Relaxed structures from a DFT study of cleavage through a sheet of Ni on Ir sites in the (111) plane of Ir (Fm-3m); 3.91 Ni per nm² or 1 per 4 primitive cells of the plane, neutral cell, cut between atomic planes 2.22 Å apart

They can include metastable forms, forms that only their symmetry keeps from distorting, and reference structures, such as a clean host or a free molecule. Many lattices were held, and may come from another functional. Learned potentials proposed many of the starting structures, and made any amorphous part.

A slab (27 Ir and 1 Ni atoms), relaxed in r2SCAN with the first 4 atoms held:
28
Lattice="5.4355 0 0 2.7177 4.7073 0 0 0 25.8" pbc="T T F"
Ir 1.359 0.784 12.907
Ir 4.077 0.784 12.907
Ir 2.718 3.138 12.907
Ir 5.436 3.138 12.907
Ir 1.359 0.784 6.306
Ir 4.077 0.785 6.306
Ir 2.719 3.137 6.306
Ir 5.435 3.137 6.306
Ir 2.718 1.569 8.465
Ir 5.436 1.569 8.465
Ir 4.077 3.922 8.465
Ir 6.795 3.922 8.466
Ir 0 0 10.677
Ir 2.718 0 10.677
Ir 1.359 2.353 10.677
Ir 4.077 2.353 10.678
Ir 2.717 1.568 15.137
Ir 5.437 1.568 15.137
Ir 4.077 3.924 15.137
Ir 6.795 3.922 15.132
Ir 0.006 0.003 17.342
Ir 2.712 0.003 17.342
Ir 1.359 2.346 17.342
Ir 4.077 2.353 17.346
Ni 1.359 0.784 19.468
Ir 4.077 0.784 19.49
Ir 2.718 3.138 19.49
Ir 5.436 3.138 19.49

A slab (27 Ir and 1 Ni atoms, net moment 2.4 μB), relaxed in r2SCAN with the first 4 atoms held:
28
Lattice="5.4355 0 0 2.7177 4.7073 0 0 0 25.8" pbc="T T F"
Ir 1.359 0.784 12.907
Ir 4.077 0.784 12.907
Ir 2.718 3.138 12.907
Ir 5.436 3.138 12.907
Ir 1.359 0.784 6.302
Ir 4.077 0.785 6.303
Ir 2.719 3.137 6.303
Ir 5.435 3.137 6.303
Ir 2.718 1.569 8.463
Ir 5.436 1.569 8.463
Ir 4.077 3.922 8.463
Ir 6.795 3.922 8.463
Ir 0.001 0 10.674
Ir 2.717 0 10.674
Ir 1.359 2.352 10.674
Ir 4.077 2.353 10.68
Ir 2.717 1.568 15.138
Ir 5.437 1.568 15.138
Ir 4.077 3.923 15.138
Ir 6.795 3.922 15.119
Ir 0.008 0.004 17.345
Ir 2.711 0.004 17.345
Ir 1.359 2.345 17.345
Ir 4.077 2.353 17.356
Ni 1.359 0.784 19.516
Ir 4.077 0.782 19.493
Ir 2.716 3.139 19.493
Ir 5.438 3.139 19.493

A periodic cell of the crystal with a sheet of the guest (Ir27Ni), relaxed in r2SCAN:
{"group": "R-3m", "cell": {"a": 5.435, "c": 46.487}, "sites": [["Ir", "6c", 0, 0, 0.1427], ["Ir", "6c", 0, 0, 0.2863], ["Ir", "6c", 0, 0, 0.428], ["Ir", "9e", 0, 0.5, 0], ["Ir", "18h", 0.0004, 0.5002, 0.1427], ["Ir", "18h", 0.0004, 0.5002, 0.5716], ["Ir", "18h", 0.0006, 0.5003, 0.7138], ["Ni", "3a", 0, 0, 0]]}

A periodic cell of the crystal with a sheet of the guest (Ir27Ni, net moment 2.5 μB), relaxed in r2SCAN:
{"group": "R-3m", "cell": {"a": 5.435, "c": 46.515}, "sites": [["Ir", "6c", 0, 0, 0.1427], ["Ir", "6c", 0, 0, 0.2862], ["Ir", "6c", 0, 0, 0.4283], ["Ir", "9e", 0, 0.5, 0], ["Ir", "18h", 0.0003, 0.5001, 0.1427], ["Ir", "18h", 0.0003, 0.5001, 0.5716], ["Ir", "18h", 0.0005, 0.5002, 0.7138], ["Ni", "3a", 0, 0, 0]]}
